Calculated properties

DFT (r2SCAN) predicts that CsSbF6 (cesium hexafluoroantimonate) (R-3) has an enthalpy of formation of -2.80 eV/atom.

DFT (r2SCAN) predicts that rock-salt TiN (Fm-3m) has an enthalpy of formation of -1.92 eV/atom. In experiments on it, the formation enthalpy is -338.1 kJ/mol (cubic, 298 K).

hybrid DFT (HSE06) gives NiMnS2 (P63mc) an enthalpy of formation of -0.97 eV/atom.

r2SCAN+U predicts that CsV2P5O16 (Pc) has an enthalpy of formation of -2.54 eV/atom.

DFT (PBE) predicts that Hf7Os4Ir5Sn4 (R3m) has an enthalpy of formation of -0.61 eV/atom.

DFT (r2SCAN) gives AcSiO2N (P21) an enthalpy of formation of -2.78 eV/atom.

DFT (r2SCAN) gives BeSiP2 (P-4m2) an enthalpy of formation of -0.44 eV/atom.

DFT (r2SCAN) predicts that KCuCoSe2 (Cccm) has an enthalpy of formation of -0.66 eV/atom.

DFT (r2SCAN) gives Li3Fe13Co4 (I4/mcm) an enthalpy of formation of 0.22 eV/atom.

DFT (PBE) gives Rh2Te (Fm-3m) an enthalpy of formation of -0.16 eV/atom.

DFT (r2SCAN) predicts that NaCa7 (Fm-3m) has an enthalpy of formation of 0.04 eV/atom.

DFT (r2SCAN) predicts that MnFe2C (Pnma) has an enthalpy of formation of 0.12 eV/atom.

r2SCAN+rVV10 predicts that Cs3V2Cl9 (P-3m1) has an enthalpy of formation of -2.04 eV/atom.

r2SCAN+U predicts that FrFeMo2O8 (C2/m) has an enthalpy of formation of -1.98 eV/atom.

DFT (r2SCAN) predicts that GdLuAu2 (Fm-3m) has an enthalpy of formation of -0.87 eV/atom.

DFT (r2SCAN) gives AgPt2O4 (R-3m) an enthalpy of formation of -0.42 eV/atom.